Simulation summary

At the HSE06 on r²SCAN geometries level, an O atom (bonded to 2 In and 2 Zn at 2.04 to 2.28 Å) in amorphous indium-zinc oxide (1:2 In:Zn) (pristine, quenched model 5) (remark: such values missed their lab check; a learned potential made the glass) shows a ¹⁷O QCC (C_Q) of -2.97 MHz.
According to HSE, zinc at the lanthanum position (Zn_La) in A-La2O3 (charge +2, spin 3/2, about C3v symmetry, nucleus: O with 4 La at 2.29 to 2.47 Å, 4.93 Å from the atom with the most spin, mean of 3 alike) (remark: a lower, rearranged state exists; the ground state is unsure) has an isotropic hyperfine parameter a for ¹⁷O of -1.04 MHz, a ¹⁷O dipolar hyperfine coupling T (A∥ = a_iso + 2T) of -1.10 MHz, an e²qQ/h for ¹⁷O of -0.46 MHz, a η_EFG of 0.80, an atomic spin population (Voronoi partitioning) of 0.019 electrons and a l = 0 projected spin population in the atom's PAW sphere of 0.001 electrons.
According to DD-PBE0 on HSE06 geometries, the complex formed by zirconium at the hafnium position and zirconium at the hafnium position (Zr_Hf–Zr_Hf) in monoclinic HfO2 (charge -1, spin 1/2, about C1 symmetry, nucleus: Hf with 7 O at 2.03 to 2.25 Å, 3.35 Å from the atom with the most spin) has an atomic spin population (Voronoi partitioning) of 0.033 electrons.
According to r²SCAN+rVV10, B3-type GaN with cation-site occupancies of 2.08% Li and 4.17% Hf (fully relaxed Ga45Hf2LiN48 supercell, one special quasi-random structure) has a mean Bader charge on Ga atoms of 1.65 e, a mean Bader charge on Li atoms of 0.87 e, a mean Bader charge on Hf atoms of 2.32 e and a mean Bader charge on N atoms of -1.66 e.
According to HSE, La on Al's site next to Zr on Al's site in α-Al2O3 [R-3c] (charge -1, spin 1, about C1 symmetry, nucleus: O with 3 Al at 1.82 to 2.02 Å and 1 La at 2.42 Å, 3.35 Å from the atom with the most spin) has a site-projected net spin of p character (PAW sphere) of 0.011 electrons.
At the HSE06 on r²SCAN+rVV10 geometries level, wurtzite GaN with Lu on 33.3% of the cation sites ((0001) film at -1% biaxial strain, one quasi-random Ga32Lu16N48 cell, lowest unconstrained path found for polarization reversal in 48 formula units) (remark: not checked against measurements) shows a barrier height for polarization switching of 69.9 meV per formula unit.
At the ωB97X-D3(BJ) level, the W(OH)3F3 + H2O → W(OH)4F2 + HF TS (protolysis, gas phase) (singlet pathway) shows an absolute frequency of the imaginary mode of 110 cm⁻¹ and a net charge of the first reactant fragment from Hirshfeld population analysis of 0.00 e.
At the rev-vdW-DF2 level, the elementary step RuH2(PF3)4* + H* → RuH(PF3)4* + H2* on Al/Ru-terminated RuAl(110) (remark: this method puts whole depositions too far uphill; a pose with a barely broken bond is lower) shows an energy of reaction with all species adsorbed separately of -1.53 eV.
At the r²SCAN+rVV10 level, In_W defect in a free-standing 2H-WS2 monolayer (remark: such values missed their lab check) shows an E_c − ε(−2/−1) of -0.19 eV.
According to B2GP-PLYP-D3(BJ)//ωB97X-D3(BJ), the gas-phase dissociation Zr(NHMe)(NMe2)3 → Zr(NMe2)3 + NHMe (remark: not checked against measurements) has a BDE at 0 K of 4.04 eV.
According to DD-PBE0 on HSE06 geometries, the complex formed by a substitutional germanium atom and the copper interstitial (Ge_Si–Cu_i) in Si (charge 0, spin 1/2, about C2v symmetry, nucleus: Cu with 9 Si at 2.42 to 2.76 Å and 1 Ge at 2.79 Å, part of the defect and with the most spin) (remark: probably depends on the cell's size) has an atomic spin population (Voronoi partitioning) of 0.101 electrons.
According to r²SCAN+rVV10, an antiparallel bilayer of CdI2-type CaCl2 sliding from AbC AcB to AbC BaC stacking (sites lettered from the bottom, anions in capitals) (remark: this method missed its lab check) has a Frenkel–Kontorova width of a shear-type domain wall of 2.87 nm.
At the LC-ωPBE-D3(BJ)/SMD//B3LYP-D4 level, H2O2-mediated oxidation of the SiGe model compound Si(GeH3)(SiH3)2–H at the Si–H bond in water (multistep oxidation in 1 M etchant with 3 extra explicit solvent waters) (remark: this method missed its lab check; in ωB97M-V/SMD it lies below a neighboring minimum, so is no barrier from that side) shows a ΔG_TS1 vs. isolated reactants (Si–O bond making plus 2 H transfers, T = 25 °C) of 109.9 kJ/mol.
According to transition-state theory on ωB97M-V//r²SCAN+rVV10 with a CCSD(T) cluster correction, the ligand transfer F* + SnCl4 → Cl* + SnFCl3, which hands Cl to a top Si atom (originally bonded to 3 O and 1 F) on alpha-cristobalite SiO2 (101) surface bearing 4.9 F per square nanometre (simulation cell with a 1.63 nm² cross-section parallel to the surface) (remark: r2SCAN+rVV10 missed its lab check on barriers) has a log10 of the pseudo-first-order rate constant in s⁻¹ per free site, from the gas at 1 Torr and 150 °C of -16.7, a log10 of the pseudo-first-order rate constant in s⁻¹ per free site, from the gas at 1 Torr and 250 °C of -13.5, a log10 of the pseudo-first-order rate constant in s⁻¹ per free site, from the gas at 1 Torr and 350 °C of -11.2, a log10 of the rate constant (s⁻¹) from the adsorbed state at 150 °C of -9.1, a log10 of the rate constant (s⁻¹) from the adsorbed state at 250 °C of -5.2 and a log10 of the rate constant (s⁻¹) from the adsorbed state at 350 °C of -2.5.
At the HSE level, an O vacancy near the interface of amorphous ZrO2 on amorphous Al2O3 (5.2 Å into the amorphous Al2O3 from interface 1, at a site bonded to 3 Al) (remark: one site in one model; a nearby site is lower; a lower state of another sort isn't counted; a lower structure may be missing; this method missed its lab check) shows a thermodynamic transition level ε(+2/0) relative to the valence band maximum of amorphous ZrO2 of 2.58 eV, an energy from the +2/0 transition level up to the amorphous ZrO2 CBM of 2.48 eV, a thermodynamic transition level ε(+2/0) relative to the valence band maximum of amorphous Al2O3 of 2.45 eV and an energy from the +2/0 transition level up to the amorphous Al2O3 CBM of 2.98 eV.
According to HSE06 on r²SCAN geometries, N-doped ZnSe (F-43m, 6.25% of Se sites substituted, 1.4×10²¹ cm⁻³) (neutral dopants in a periodic supercell, undoped r2SCAN lattice parameters, without SOC) (remark: not checked against measurements) has a Fermi level depth below the valence band maximum (undoped host, rigid-band approximation, same hole concentration) of 0.231 eV and a rigid-band density of states at the Fermi level of the undoped host at the same hole concentration of 9.2e+21 per eV per cm³.